Calculated properties

- SiGe4C7 (space group Cm): PET-MAD-S 1.6 (machine-learned potential) volume 12.1 Å³/atom
- Ba3Sr3GaBiO2 (space group P-4m2, No. 115): SevenNet-l3i5 (machine-learned potential) volume 31.4 Å³/atom
- TiW7 (space group P2/m, No. 10), zirconium dopant on a titanium site (ZrTi), 1/4 substitution: PET-MAD-S 1.6 (machine-learned potential) substitution energy 0.84 eV
- PdAg2 (space group Immm), (001) surface, 8.6 Å film: DFT (PBE) mean distance to the nearest neighbour 2.818 Å, distance between the film's outermost nuclei 7.081 Å, shortest distance between two atoms 2.810 Å
- Sc5InN6 (space group C2/m, No. 12), (100) face, 14.4 Å slab: SevenNet-l3i5 (machine-learned potential) surface energy 2.46 J/m2
- Hf5ZrNi3Pt3Ge6 (space group Pmm2, No. 25): DFT (PBE) (remark: doubtful: it includes the strain energy of another functional's geometry) energy of mixing from Zr2NiPtGe2 and Hf2NiPtGe2 in the P-4m2 structure -3.807 meV/atom
- Sc3In2N5 (space group R-3m), neutral Sc vacancy (site 2 of 2), 30-atom cell: DFT (PBEsol) mean outward shift of the defect site's first shell of neighbours 0.156 Å, largest shift of a host atom 0.171 Å
- SnSSe (space group C2/m, No. 12), two-dimensional structure, 2-layer: PBE+D3(BJ) electron affinity 5.25 eV